Simulation summary

| compound | space group | system | theory | remark | result |
|---|---|---|---|---|---|
| indium arsenide | F-43m | in shear on (110) along [001], other stresses relaxed | RPBE | the same calculation in r2SCAN missed its lab check | ideal shear strength (first peak of the true stress) 7.35 GPa |
| Rh(acac)3* ⟶ Rh(acac)2* + acac* over Rh(211) at a precoverage of 0.6 CH3 nm⁻² | - | 1.78 nm² cell, acac: acetylacetonate | r2SCAN+rVV10//rev-vdW-DF2 | the same calculation in rev-vdW-DF2 missed its lab check on clean surfaces' barriers; the energy of spin polarization is rev-vdW-DF2's; DFT didn't follow the whole path; the slab's lower magnetic state isn't used | activation barrier from the adsorbed reactant 0.88 eV |